Relaxed structures from a DFT study of these cases:
- an O vacancy with added 2 F near the interface of SiO2 on Si0.75Ge0.25(001) strained to Si
- an O vacancy near the interface of SiO2 on Si0.75Ge0.25(001) strained to Si

They can include metastable forms and reference structures, such as a clean host or a free molecule. Learned potentials proposed many of the starting structures, and made any amorphous part.

A periodic cell (F2Ge20H6O68Si113, charge +1, net moment 1 μB), relaxed in r2SCAN:
209
Lattice="10.8886 0 0 0 10.8886 0 0.5327 0.1803 30.2467" pbc="T T T"
O 2.804 8.226 0.13
O 8.317 2.732 0.239
Si 4.416 4.137 0.636
Si 1.648 7.133 0.58
Si 3.93 9.346 0.597
Si 1.275 1.321 0.71
Si 7.448 7.403 0.744
Si 9.142 9.125 0.735
Si 7.248 1.585 0.759
Si 9.428 3.805 0.824
Si 2.807 5.44 1.823
Si 2.821 0.063 1.948
Si 5.571 8.229 1.917
Si 8.309 5.549 1.955
Si 0.091 8.228 1.96
Si 5.683 2.789 2.054
Si 8.291 10.871 2.086
Si 10.924 2.643 2.171
Si 4.194 6.801 3.237
Si 4.204 1.423 3.308
Si 1.491 4.103 3.299
Si 1.466 9.581 3.33
Si 6.995 4.176 3.391
Si 9.69 6.829 3.36
Si 6.839 9.574 3.385
Si 9.607 1.304 3.509
Si 2.86 8.191 4.636
Si 2.858 2.781 4.683
Ge 0.125 5.432 4.742
Ge 5.519 5.47 4.726
Si 8.28 8.209 4.686
Ge 5.492 0.038 4.769
Si 8.301 2.777 4.77
Ge 0.116 10.845 4.828
Ge 1.508 1.424 6.135
Si 4.168 4.095 6.126
Ge 1.519 6.852 6.109
Ge 6.929 6.865 6.125
Si 4.141 9.518 6.123
Ge 6.911 1.427 6.154
Si 9.648 4.084 6.166
Si 9.591 9.498 6.164
Si 5.514 2.769 7.518
Si 10.999 2.75 7.543
Si 2.848 5.456 7.515
Si 8.281 5.453 7.501
Si 5.527 8.212 7.513
Si 10.978 8.168 7.501
Si 2.827 10.891 7.51
Si 8.269 10.9 7.522
Si 4.168 1.389 8.856
Si 9.612 1.389 8.884
Si 1.495 4.09 8.886
Si 6.904 4.104 8.855
Si 4.181 6.836 8.879
Si 9.628 6.815 8.864
Si 1.45 9.528 8.851
Si 6.9 9.551 8.885
Si 8.249 2.767 10.23
Si 2.82 8.207 10.227
Si 8.273 8.176 10.216
Si 2.856 2.738 10.253
Ge 5.541 5.449 10.27
Ge 10.985 5.44 10.258
Ge 5.508 10.921 10.266
Ge 10.955 10.86 10.255
Ge 1.496 1.351 11.643
Si 9.58 4.097 11.627
Si 4.141 9.538 11.641
Si 9.569 9.498 11.642
Ge 6.884 1.442 11.685
Si 4.184 4.073 11.671
Ge 1.483 6.849 11.669
Ge 6.941 6.841 11.681
Si 10.912 2.692 12.921
Si 2.869 5.449 13.029
Si 5.511 8.216 12.997
Si 10.918 8.168 13.036
Si 8.199 10.845 12.99
Si 5.523 2.802 13.138
Si 8.3 5.45 13.082
Si 2.806 10.834 13.082
Si 1.351 4.084 14.218
Si 9.596 1.295 14.267
Si 4.189 1.305 14.433
Si 4.26 6.829 14.387
Si 1.408 9.44 14.421
Si 6.835 9.541 14.402
Si 6.961 4.154 14.506
Si 9.596 6.858 14.481
Si 2.8 2.828 15.523
Si 8.341 2.656 15.696
Si 2.816 8.069 15.738
Si 10.971 10.907 15.676
F 3.914 4.016 15.814
Ge 11.033 5.428 15.762
Ge 5.846 5.802 15.848
Si 8.27 8.322 15.796
Ge 5.535 10.898 15.906
O 1.147 1.194 16.303
Si 9.96 3.727 17.008
Si 1.822 6.434 17.125
Si 3.898 9.604 17.101
Si 9.405 9.887 17.138
Si 7.196 1.234 17.152
O 2.366 3.013 17.283
Si 0.784 2.25 17.503
Ge 6.911 7.292 17.492
O 8.309 0.123 17.702
H 2.916 10.532 17.734
Si 3.079 4.487 18.01
O 6.501 2.179 18.308
O 4.641 4.162 18.304
H 9.496 4.089 18.358
O 1.055 7.132 18.4
O 9.997 8.998 18.391
Si 5.282 8.604 18.63
O 0.512 1.433 18.851
Si 6.005 3.556 19.023
O 7.245 4.612 19.045
O 9.505 6.437 19.12
Si 10.593 7.658 19.124
Si 7.907 6.096 19.347
F 2.266 4.359 19.368
O 5.898 9.882 19.465
O 4.707 7.538 19.75
Si 10.924 1.263 20.411
O 5.569 3.236 20.526
O 9.312 1.132 20.635
O 11.024 8.11 20.612
O 7.733 6.347 20.947
O 0.686 10.749 20.905
O 4.635 0.82 21.012
Si 5.605 10.425 20.973
O 0.545 2.588 21.137
Si 4.525 7.669 21.373
Si 4.637 2.36 21.517
O 3.127 2.874 21.474
Si 10.918 9.412 21.57
O 7.02 10.886 21.574
O 3.015 7.209 21.713
Si 8.586 0.235 21.804
O 4.869 9.211 21.766
O 9.337 9.69 21.815
O 1.495 4.944 21.853
Si 1.671 3.326 22.024
O 5.523 6.703 22.182
Si 7.02 6.141 22.4
Si 2.338 6.068 22.651
O 7.001 4.579 22.837
O 5.297 2.52 22.979
O 0.782 9.146 22.96
O 8.775 0.962 23.225
O 3.525 5.244 23.377
O 1.407 2.819 23.526
O 7.72 7.001 23.577
Si 6.262 3.514 23.825
O 1.445 6.76 23.793
Si 0.68 8.119 24.206
H 1.886 3.235 24.251
O 10.04 7.749 24.475
O 7.292 2.587 24.645
Si 8.153 1.217 24.694
O 5.39 4.345 24.903
Si 3.977 5.119 24.917
Si 8.594 7.239 24.924
O 7.234 10.823 25.122
O 1.328 8.782 25.505
O 2.794 4.229 25.589
O 4.119 6.584 25.562
O 9.394 1.444 25.7
O 8.71 5.827 25.722
O 7.974 8.39 25.889
O 5.458 8.869 25.946
Si 6.909 9.589 26.138
H 2.884 10.671 26.141
O 0.779 2.74 26.423
Si 4.567 7.698 26.652
Si 2.167 9.511 26.679
Si 10.171 2.259 26.857
Si 2.06 3.602 26.889
O 9.336 3.617 27.182
Si 8.965 5.2 27.197
O 3.245 8.419 27.25
O 3.128 2.633 27.607
O 6.951 10.225 27.634
O 5.274 4.206 27.657
O 5.417 6.889 27.783
O 1.131 10.012 27.819
O 1.665 4.826 27.853
O 10.192 6.039 27.878
O 5.406 1.494 27.953
O 7.607 5.386 28.049
O 10.338 1.214 28.09
Si 4.588 2.853 28.256
Si 6.027 5.489 28.335
Si 6.166 0.265 28.703
Si 0.573 5.571 28.778
Si 11.02 10.809 28.806
O 9.916 9.774 29.404
O 1.343 6.793 29.505
O 5.097 10.227 29.5
H 7.708 7.349 29.554
O 7.221 0.95 29.708
O 4.448 3.134 29.847
O 10.895 4.499 29.838
O 5.779 5.396 29.943
H 2.343 2.448 29.974
O 0.923 0.401 30.126

A periodic cell (F2Ge20H6O68Si113), relaxed in r2SCAN:
209
Lattice="10.8886 0 0 0 10.8886 0 0.5327 0.1803 30.2467" pbc="T T T"
O 2.804 8.223 0.129
O 8.315 2.732 0.236
Si 4.415 4.136 0.64
Si 1.648 7.13 0.583
Si 3.93 9.344 0.6
Si 1.277 1.318 0.712
Si 7.448 7.403 0.744
Si 9.141 9.128 0.736
Si 7.245 1.586 0.761
Si 9.429 3.803 0.822
Si 2.805 5.438 1.827
Si 5.57 8.227 1.919
Si 2.821 0.06 1.952
Si 8.31 5.547 1.953
Si 0.09 8.227 1.96
Si 5.681 2.788 2.058
Si 8.287 10.871 2.088
Si 10.92 2.639 2.17
Si 4.193 6.8 3.241
Si 4.202 1.42 3.312
Si 1.487 4.098 3.301
Si 1.464 9.579 3.333
Si 6.994 4.175 3.393
Si 9.688 6.827 3.361
Si 6.837 9.572 3.389
Si 9.603 1.303 3.512
Si 2.857 8.188 4.641
Si 2.854 2.776 4.687
Ge 0.122 5.429 4.746
Ge 5.517 5.469 4.73
Si 8.277 8.206 4.69
Ge 5.49 0.036 4.774
Si 8.297 2.775 4.775
Ge 0.113 10.843 4.83
Ge 1.503 1.421 6.142
Si 4.165 4.091 6.127
Ge 1.516 6.848 6.114
Ge 6.927 6.864 6.131
Si 4.138 9.515 6.13
Ge 6.907 1.426 6.16
Si 9.644 4.082 6.171
Si 9.588 9.496 6.168
Si 5.509 2.768 7.522
Si 2.844 5.447 7.518
Si 8.277 5.45 7.51
Si 5.523 8.209 7.522
Si 10.974 8.164 7.506
Si 2.823 10.887 7.518
Si 8.265 10.897 7.526
Si 10.994 2.748 7.551
Si 4.163 1.388 8.862
Si 9.604 1.387 8.891
Si 1.489 4.088 8.894
Si 6.896 4.102 8.863
Si 4.178 6.824 8.882
Si 9.627 6.812 8.873
Si 1.448 9.52 8.857
Si 6.895 9.552 8.892
Si 8.239 2.764 10.24
Si 2.816 8.189 10.229
Si 8.265 8.172 10.222
Si 2.854 2.739 10.26
Ge 5.534 5.442 10.285
Ge 10.981 5.437 10.273
Ge 5.502 10.923 10.276
Ge 10.95 10.856 10.256
Ge 1.491 1.346 11.642
Si 9.561 4.102 11.639
Si 4.146 9.513 11.636
Si 9.564 9.495 11.645
Ge 6.866 1.453 11.703
Si 4.176 4.068 11.692
Ge 1.49 6.835 11.69
Ge 6.938 6.838 11.691
Si 10.906 2.695 12.913
Si 5.497 8.192 13.013
Si 10.916 8.163 13.037
Si 8.19 10.847 12.986
Si 8.264 5.432 13.105
Si 2.884 5.454 13.067
Si 2.802 10.805 13.058
Si 5.519 2.815 13.173
Si 1.354 4.065 14.223
Si 9.581 1.307 14.258
Si 4.167 1.269 14.413
Si 4.314 6.789 14.442
Si 1.406 9.438 14.421
Si 6.837 9.535 14.395
Si 9.589 6.851 14.471
Si 6.878 4.237 14.573
Si 2.711 2.705 15.535
Si 8.301 2.685 15.653
Si 2.828 8.064 15.72
Si 10.971 10.925 15.658
F 3.903 3.821 15.79
Ge 11.027 5.42 15.753
Si 8.303 8.35 15.783
Ge 5.53 10.889 15.897
Ge 5.613 5.656 16.139
O 1.153 1.249 16.263
Si 9.914 3.733 16.988
Si 7.203 1.242 17.124
Si 1.823 6.43 17.106
Si 3.902 9.588 17.102
Si 9.425 9.907 17.117
O 2.313 3.011 17.298
Ge 6.93 7.327 17.436
Si 0.742 2.272 17.498
O 8.323 0.139 17.677
H 2.926 10.529 17.731
Si 3.064 4.474 18.01
O 6.534 2.178 18.3
H 9.443 4.099 18.335
O 1.055 7.141 18.378
O 10.018 9.022 18.377
O 4.541 3.995 18.473
Si 5.334 8.621 18.614
O 0.482 1.419 18.829
Si 6.014 3.529 19.043
O 7.197 4.649 19.029
O 9.502 6.447 19.1
Si 10.59 7.664 19.095
F 2.154 4.417 19.326
Si 7.887 6.133 19.305
O 5.887 9.921 19.471
O 4.764 7.55 19.747
Si 10.933 1.263 20.394
O 5.723 3.164 20.581
O 11.014 8.107 20.596
O 9.324 1.157 20.654
O 7.744 6.347 20.928
O 0.686 10.745 20.888
Si 5.606 10.435 20.983
O 4.618 0.815 21.075
O 0.601 2.575 21.114
O 3.196 2.952 21.391
Si 4.559 7.669 21.36
Si 4.681 2.37 21.523
Si 10.911 9.41 21.545
O 7.021 10.91 21.584
O 3.044 7.207 21.697
Si 8.589 0.249 21.804
O 4.896 9.206 21.78
O 9.334 9.701 21.806
O 1.509 4.946 21.859
Si 1.733 3.329 21.977
O 5.542 6.702 22.191
Si 7.045 6.145 22.38
Si 2.358 6.076 22.636
O 7.023 4.588 22.85
O 0.773 9.149 22.941
O 5.268 2.552 23.019
O 8.78 0.963 23.234
O 3.54 5.256 23.379
O 1.527 2.777 23.477
O 7.757 7.006 23.557
Si 6.267 3.535 23.834
O 1.463 6.774 23.777
H 1.992 3.211 24.2
Si 0.697 8.131 24.19
O 10.065 7.755 24.506
Si 8.148 1.224 24.695
O 7.291 2.596 24.652
O 5.412 4.382 24.919
Si 3.987 5.132 24.917
Si 8.607 7.246 24.915
O 7.226 10.833 25.126
O 1.366 8.807 25.475
O 2.81 4.229 25.585
O 4.104 6.596 25.572
O 9.388 1.446 25.709
O 8.712 5.836 25.722
O 7.973 8.396 25.876
O 5.457 8.873 25.953
Si 6.909 9.593 26.135
H 2.896 10.694 26.167
O 0.779 2.742 26.406
Si 4.563 7.704 26.659
Si 2.173 9.525 26.675
Si 10.173 2.265 26.854
Si 2.059 3.605 26.875
O 9.343 3.626 27.18
Si 8.964 5.208 27.195
O 3.245 8.432 27.259
O 3.12 2.638 27.609
O 6.951 10.226 27.634
O 5.27 4.205 27.66
O 1.653 4.83 27.835
O 5.412 6.89 27.787
O 1.115 10.009 27.802
O 10.185 6.047 27.885
O 5.396 1.491 27.954
O 7.603 5.386 28.043
O 10.346 1.226 28.092
Si 4.582 2.853 28.258
Si 6.024 5.488 28.336
Si 6.162 0.265 28.703
Si 0.571 5.571 28.776
Si 11.02 10.812 28.802
O 9.913 9.784 29.404
O 1.347 6.787 29.503
O 5.096 10.224 29.5
H 7.706 7.351 29.554
O 7.217 0.955 29.705
O 4.446 3.135 29.848
O 10.896 4.493 29.831
O 5.779 5.394 29.943
H 2.342 2.45 29.98
O 0.938 0.396 30.114

A periodic cell (F2Ge20H6O68Si113, charge +2, net moment 2 μB), relaxed in r2SCAN:
209
Lattice="10.8886 0 0 0 10.8886 0 0.5327 0.1803 30.2467" pbc="T T T"
O 2.812 8.222 0.137
O 8.332 2.722 0.248
Si 4.427 4.13 0.619
Si 1.655 7.128 0.565
Si 3.942 9.342 0.585
Si 1.28 1.308 0.691
Si 7.259 1.576 0.746
Si 7.453 7.389 0.73
Si 9.145 9.116 0.716
Si 9.445 3.8 0.814
Si 2.82 5.435 1.826
Si 2.83 0.059 1.946
Si 5.582 8.221 1.915
Si 8.316 5.542 1.955
Si 0.095 8.225 1.96
Si 5.689 2.78 2.054
Si 8.305 10.86 2.089
Si 0.058 2.639 2.167
Si 4.202 6.798 3.229
Si 4.212 1.415 3.302
Si 1.503 4.1 3.296
Si 1.475 9.576 3.317
Si 7.001 4.167 3.381
Si 9.697 6.823 3.355
Si 6.85 9.566 3.381
Si 9.619 1.305 3.494
Si 2.868 8.186 4.647
Si 2.868 2.774 4.691
Ge 0.136 5.428 4.747
Ge 5.529 5.47 4.731
Si 8.289 8.201 4.696
Ge 5.503 0.034 4.772
Si 8.308 2.772 4.779
Ge 0.126 10.84 4.831
Ge 1.515 1.417 6.135
Si 4.18 4.091 6.124
Ge 1.527 6.844 6.112
Ge 6.938 6.858 6.129
Si 4.153 9.514 6.124
Ge 6.92 1.418 6.155
Si 9.66 4.08 6.165
Si 9.601 9.495 6.164
Si 5.525 2.765 7.527
Si 2.859 5.449 7.527
Si 8.292 5.447 7.514
Si 5.535 8.206 7.526
Si 10.99 8.164 7.513
Si 2.838 10.885 7.522
Si 8.278 10.894 7.534
Si 11.007 2.744 7.554
Si 4.178 1.386 8.861
Si 9.621 1.383 8.891
Si 1.506 4.083 8.892
Si 6.915 4.098 8.863
Si 4.19 6.83 8.887
Si 9.638 6.812 8.871
Si 1.461 9.522 8.859
Si 6.91 9.544 8.892
Si 8.258 2.76 10.246
Si 2.83 8.2 10.243
Si 8.281 8.17 10.232
Si 2.866 2.731 10.268
Ge 5.553 5.444 10.284
Ge 10.997 5.436 10.27
Ge 5.518 10.917 10.278
Ge 10.966 10.855 10.269
Si 9.591 4.094 11.636
Ge 1.506 1.344 11.655
Ge 6.893 1.436 11.697
Si 4.195 4.066 11.682
Ge 1.494 6.842 11.682
Ge 6.952 6.834 11.694
Si 4.153 9.532 11.65
Si 9.58 9.493 11.653
Si 10.923 2.687 12.933
Si 2.879 5.441 13.043
Si 5.522 8.21 13.011
Si 10.928 8.162 13.049
Si 8.209 10.838 13.003
Si 8.31 5.444 13.097
Si 2.817 10.827 13.094
Si 5.533 2.795 13.153
Si 1.362 4.078 14.231
Si 9.605 1.292 14.277
Si 4.199 1.297 14.445
Si 4.269 6.822 14.398
Si 1.419 9.434 14.432
Si 6.847 9.535 14.415
Si 6.971 4.148 14.519
Si 9.607 6.851 14.495
Si 2.809 2.819 15.537
Si 8.352 2.652 15.71
Si 2.826 8.063 15.75
Si 10.984 10.905 15.686
F 3.93 4.004 15.81
Ge 11.045 5.422 15.776
Si 8.281 8.317 15.809
Ge 5.859 5.8 15.858
Ge 5.546 10.892 15.918
O 1.161 1.198 16.301
Si 9.972 3.721 17.022
Si 1.835 6.429 17.139
Si 3.907 9.6 17.109
Si 7.206 1.228 17.166
Si 9.419 9.883 17.152
O 2.38 3.008 17.291
Si 0.798 2.243 17.514
Ge 6.922 7.288 17.505
O 8.321 0.118 17.708
H 2.922 10.532 17.731
Si 3.092 4.483 18.025
O 6.509 2.175 18.314
O 4.655 4.162 18.308
H 9.506 4.085 18.37
O 1.067 7.128 18.409
O 10.012 8.992 18.398
Si 5.289 8.601 18.64
O 0.522 1.412 18.851
Si 6.016 3.552 19.033
O 7.257 4.607 19.047
O 9.517 6.432 19.121
Si 10.605 7.653 19.137
F 2.275 4.354 19.378
Si 7.922 6.088 19.356
O 5.905 9.879 19.469
O 4.712 7.531 19.752
Si 10.935 1.252 20.415
O 5.578 3.233 20.533
O 9.322 1.12 20.635
O 11.034 8.103 20.623
O 0.699 10.741 20.914
O 4.645 0.815 21.018
O 7.745 6.342 20.951
Si 5.614 10.42 20.98
O 0.555 2.584 21.127
Si 4.531 7.662 21.377
Si 4.645 2.354 21.525
O 3.136 2.871 21.479
Si 10.932 9.406 21.582
O 7.031 10.876 21.578
O 3.021 7.203 21.714
Si 8.597 0.228 21.808
O 4.878 9.203 21.769
O 9.351 9.684 21.827
O 1.5 4.937 21.857
Si 1.677 3.319 22.024
O 5.53 6.692 22.179
Si 7.027 6.134 22.402
Si 2.346 6.061 22.652
O 7.014 4.572 22.84
O 5.306 2.515 22.986
O 0.797 9.139 22.97
O 8.784 0.963 23.225
O 3.537 5.237 23.374
O 1.406 2.806 23.523
O 7.721 6.997 23.58
Si 6.274 3.509 23.828
O 1.461 6.752 23.802
H 1.895 3.216 24.245
Si 0.691 8.108 24.211
O 10.049 7.734 24.474
Si 8.16 1.212 24.692
O 7.301 2.583 24.654
O 5.404 4.344 24.907
Si 3.988 5.113 24.911
Si 8.602 7.231 24.921
O 7.243 10.817 25.12
O 1.326 8.766 25.521
O 2.808 4.22 25.586
O 4.125 6.576 25.566
O 9.399 1.433 25.707
O 8.714 5.817 25.721
O 7.987 8.381 25.892
O 5.469 8.863 25.945
Si 6.922 9.58 26.129
H 2.887 10.665 26.134
O 0.788 2.732 26.42
Si 4.577 7.693 26.647
Si 2.177 9.503 26.677
Si 10.18 2.252 26.852
Si 2.07 3.593 26.878
O 9.349 3.611 27.19
Si 8.972 5.192 27.191
O 3.26 8.417 27.255
O 3.134 2.624 27.607
O 6.964 10.214 27.631
O 5.283 4.2 27.659
O 1.676 4.816 27.85
O 5.426 6.886 27.785
O 1.155 10.008 27.833
O 10.197 6.035 27.878
O 5.418 1.49 27.954
O 10.352 1.214 28.096
O 7.619 5.378 28.055
Si 4.595 2.847 28.247
Si 6.038 5.485 28.326
Si 6.178 0.257 28.689
Si 0.583 5.566 28.763
Si 11.028 10.803 28.799
O 9.918 9.764 29.393
O 1.353 6.787 29.498
H 7.709 7.334 29.543
O 5.109 10.224 29.498
O 7.232 0.938 29.706
O 4.451 3.126 29.844
O 10.911 4.502 29.839
H 2.344 2.422 29.943
O 5.79 5.392 29.941
O 0.908 0.383 30.144

A periodic cell (F2Ge20H6O68Si113, charge +2), relaxed in HSE06:
209
Lattice="10.8886 0 0 0 10.8886 0 0.5327 0.1803 30.2467" pbc="T T T"
O 2.823 8.213 0.163
O 8.325 2.728 0.273
Si 4.433 4.14 0.644
Si 1.667 7.12 0.601
Si 3.945 9.334 0.621
Si 1.289 1.3 0.719
Si 7.258 1.577 0.775
Si 7.468 7.393 0.773
Si 9.16 9.119 0.754
Si 9.438 3.796 0.85
Si 2.829 5.436 1.841
Si 5.587 8.217 1.935
Si 2.826 0.044 1.967
Si 8.32 5.538 1.981
Si 0.105 8.215 1.974
Si 5.69 2.78 2.062
Si 8.303 10.862 2.099
Si 0.052 2.626 2.18
Si 4.211 1.414 3.312
Si 1.508 4.09 3.302
Si 4.208 6.793 3.252
Si 1.476 9.565 3.345
Si 7.001 4.162 3.403
Si 9.702 6.82 3.372
Si 6.854 9.564 3.394
Si 9.619 1.294 3.518
Si 2.873 8.18 4.645
Si 2.871 2.772 4.687
Ge 0.141 5.418 4.744
Ge 5.527 5.457 4.737
Si 8.293 8.2 4.69
Ge 5.502 0.03 4.77
Si 8.312 2.767 4.774
Ge 0.125 10.831 4.836
Ge 1.52 1.415 6.136
Si 4.174 4.082 6.136
Ge 1.531 6.839 6.112
Ge 6.941 6.855 6.126
Si 4.152 9.509 6.125
Ge 6.921 1.416 6.155
Si 9.661 4.073 6.165
Si 9.598 9.486 6.171
Si 11.007 2.74 7.541
Si 5.525 2.756 7.518
Si 2.854 5.444 7.521
Si 8.295 5.441 7.496
Si 5.538 8.203 7.51
Si 10.988 8.156 7.5
Si 2.838 10.879 7.507
Si 8.278 10.889 7.522
Si 6.92 4.091 8.845
Si 1.458 9.519 8.841
Si 4.178 1.375 8.853
Si 9.622 1.379 8.877
Si 1.5 4.077 8.887
Si 4.188 6.832 8.872
Si 9.636 6.804 8.858
Si 6.91 9.537 8.879
Si 2.863 2.722 10.244
Si 8.26 2.753 10.221
Ge 5.553 5.439 10.248
Si 2.825 8.201 10.215
Si 8.289 8.17 10.205
Ge 10.966 10.851 10.246
Ge 10.985 5.428 10.256
Ge 5.516 10.903 10.26
Ge 1.503 1.34 11.638
Si 4.198 4.062 11.643
Si 9.585 4.074 11.626
Si 4.132 9.535 11.636
Si 9.581 9.489 11.633
Ge 6.902 1.419 11.671
Ge 1.484 6.848 11.654
Ge 6.95 6.832 11.66
Si 10.927 2.68 12.922
Si 2.875 5.434 12.987
Si 5.531 8.224 12.967
Si 10.927 8.167 13.029
Si 8.22 10.831 12.986
Si 5.524 2.779 13.102
Si 8.315 5.455 13.065
Si 2.808 10.832 13.089
Si 1.369 4.09 14.2
Si 9.617 1.279 14.264
Si 4.232 6.844 14.338
Si 4.204 1.308 14.427
Si 1.417 9.427 14.421
Si 6.835 9.539 14.385
Si 6.998 4.081 14.465
Si 9.608 6.848 14.468
Si 2.87 2.897 15.502
Si 8.374 2.63 15.707
Ge 11.05 5.426 15.745
Ge 5.936 5.849 15.728
Si 2.823 8.06 15.746
Si 10.967 10.878 15.677
F 3.972 4.108 15.786
Si 8.221 8.263 15.772
Ge 5.541 10.89 15.896
O 1.136 1.134 16.343
Si 10 3.719 16.993
Si 7.195 1.219 17.149
Si 1.824 6.425 17.128
Si 3.905 9.604 17.093
Si 9.37 9.841 17.132
O 2.418 3.019 17.246
Si 0.822 2.237 17.498
Ge 6.87 7.233 17.549
H 2.915 10.525 17.715
O 8.294 10.98 17.682
Si 3.122 4.491 17.999
O 4.718 4.233 18.201
O 6.495 2.175 18.286
H 9.533 4.093 18.337
O 1.049 7.114 18.392
O 9.974 8.949 18.36
Si 5.247 8.606 18.656
O 0.538 1.48 18.871
Si 6.01 3.55 19.009
O 7.277 4.57 19.063
O 9.51 6.418 19.127
Si 10.594 7.642 19.128
F 2.383 4.317 19.38
Si 7.933 6.046 19.39
O 5.888 9.875 19.462
O 4.689 7.542 19.769
Si 10.934 1.284 20.427
O 5.473 3.249 20.471
O 9.322 1.146 20.64
O 11.031 8.13 20.591
O 0.692 10.762 20.895
O 4.639 0.817 20.993
O 7.749 6.317 20.969
Si 5.613 10.428 20.975
O 0.538 2.607 21.159
Si 4.534 7.675 21.402
Si 4.617 2.349 21.517
O 3.103 2.834 21.541
O 7.034 10.889 21.542
Si 10.926 9.426 21.563
O 3.03 7.215 21.739
Si 8.594 0.241 21.804
O 4.883 9.218 21.77
O 9.346 9.698 21.79
O 1.517 4.951 21.853
Si 1.655 3.336 22.063
O 5.551 6.719 22.186
Si 7.035 6.138 22.432
Si 2.343 6.074 22.671
O 5.335 2.507 22.942
O 6.995 4.578 22.855
O 0.784 9.15 22.945
O 8.768 0.943 23.231
O 3.524 5.254 23.399
O 1.349 2.858 23.56
O 7.749 6.991 23.593
Si 6.263 3.496 23.829
O 1.433 6.771 23.79
Si 0.687 8.139 24.206
H 1.824 3.26 24.292
O 10.048 7.782 24.489
O 7.292 2.571 24.641
Si 8.157 1.207 24.706
O 5.367 4.299 24.902
Si 3.974 5.104 24.936
Si 8.617 7.247 24.947
O 7.243 10.818 25.143
O 1.358 8.813 25.481
O 2.78 4.232 25.605
O 4.149 6.562 25.58
O 9.402 1.451 25.698
O 8.751 5.839 25.741
O 7.979 8.39 25.901
O 5.468 8.857 25.965
Si 6.913 9.585 26.158
H 2.907 10.68 26.177
O 0.789 2.726 26.445
Si 4.577 7.685 26.666
Si 2.18 9.512 26.684
Si 10.177 2.251 26.864
Si 2.064 3.594 26.909
O 9.35 3.614 27.188
Si 8.984 5.197 27.212
O 3.247 8.404 27.243
O 3.145 2.637 27.617
O 5.299 4.197 27.672
O 6.946 10.222 27.65
O 5.418 6.88 27.803
O 1.129 9.993 27.817
O 1.665 4.808 27.879
O 10.204 6.026 27.911
O 5.409 1.489 27.989
O 7.619 5.391 28.047
O 10.336 1.192 28.085
Si 4.6 2.855 28.273
Si 6.043 5.484 28.346
Si 6.173 0.261 28.727
Si 0.584 5.559 28.806
Si 11.027 10.796 28.806
O 9.934 9.765 29.428
O 1.365 6.771 29.533
O 5.115 10.223 29.537
H 7.732 7.328 29.586
O 7.231 0.944 29.729
O 4.447 3.15 29.859
O 10.906 4.5 29.876
H 2.389 2.428 30.008
O 5.803 5.389 29.954
O 0.94 0.402 30.114
